First-principles data

| formula | symmetry | case | theory | DOS within ~0.4 eV of EF [states/eV per atom] |
|---|---|---|---|---|
| Ca2Sc2Sb2P | #139 | neutral vacant calcium site, simulation box of 35 atoms | DFT-LDA | 0.523 |